Calculated properties

r2SCAN+rVV10 gives a tetragonal BaTiO3(001) thin film (space group P4mm) with platinum (001) top and bottom electrodes shorted together (17 cation planes thick, ending in TiO2, fcc Pt strained to fit the film, abrupt single-domain model, with Al in place of all the outermost cations at its top interface, polarized toward the top interface, reached by spontaneous reversal from the opposite polarity, planes counted from the interface that the polarization points away from) (remark: not checked against measurements) an out-of-plane polar cation-anion offset in cation plane 7 of 0.11 Å, an out-of-plane polar cation-anion offset in cation plane 8 of 0.09 Å, an out-of-plane polar cation-anion offset in cation plane 9 of 0.11 Å, an out-of-plane polar cation-anion offset in cation plane 10 of 0.09 Å, an out-of-plane polar cation-anion offset in cation plane 11 of 0.11 Å and an out-of-plane polar cation-anion offset in cation plane 12 of 0.09 Å. r2SCAN+rVV10 gives a wurtzite Al0.67Sc0.33N(0001) thin-film capacitor with its top and bottom Pt(111) electrodes shorted together (8 cation planes thick, ordered alloy with zigzag chains of the rarer cation, fcc Pt strained to fit the film, abrupt single-domain model, polarized from bottom to top, with one added N atom in the top electrode, one per 55 Å², neutral cell, planes counted from the interface that the polarization points away from) (remark: not checked against measurements) an out-of-plane polar cation-anion offset in cation plane 7 of 0.52 Å and an out-of-plane polar cation-anion offset in cation plane 8 of 0.56 Å.